When rhombohedral BaPbBiSbO6 (space group R3) is calculated with r2SCAN meta-GGA, the net moment is 0.00 μB/atom.
When monoclinic La47Ni15ZnC (space group Cm) is calculated with r2SCAN meta-GGA (remark: the magnetic order is undecided), the net moment is 0.02 μB/atom.
When Ba3CaSn2RuO10 (space group P-1) is calculated with r2SCAN meta-GGA (remark: the magnetic order is undecided), the net moment is 0.12 μB/atom.
We ran r2SCAN meta-GGA on tetragonal BaNi5Ga3 (space group P4/mmm) and found that its net moment is 0.00 μB/atom.
When HfPd3 (space group I4/mmm) is calculated with r2SCAN meta-GGA, the net moment is 0.00 μB/atom.
We ran r2SCAN meta-GGA on rhombohedral GeSbTe2I (space group R-3m) and found that its net moment is 0.00 μB/atom.
When rhombohedral LuYBi2 (space group R-3m) is calculated with r2SCAN meta-GGA, the net moment is 0.00 μB/atom.
We ran r2SCAN meta-GGA on monoclinic Pb2Zr11N10 (space group C2/m) and found that its net moment is 0.00 μB/atom.
When tetragonal K2VO(P2O7) (space group P4bm) is calculated with r²SCAN+U (remark: the magnetic order is undecided), the net moment is 0.00 μB/atom.
We ran r2SCAN meta-GGA on tetragonal Rh3GaTe (space group P4/nmm) and found that its net moment is 0.00 μB/atom.
When orthorhombic Pt5Au (space group Pmmn) is calculated with r2SCAN meta-GGA (remark: the magnetic order is undecided), the net moment is 0.16 μB/atom.
We ran r2SCAN meta-GGA on NbSiP (space group C2/m) and found that its net moment is 0.00 μB/atom.
When pyrite-type MgTe2 is calculated with r²SCAN+rVV10, the net moment is 0.00 μB/atom.
When orthorhombic TaNi4Pb (space group Cmcm) is calculated with r2SCAN meta-GGA, the net moment is 0.00 μB/atom.
We ran r2SCAN meta-GGA on Ti4N5 (space group Fmmm) and found that its net moment is 0.00 μB/atom.
We ran r2SCAN meta-GGA on Fe2Ga (space group Pnma) and found that its net moment is 1.70 μB/atom.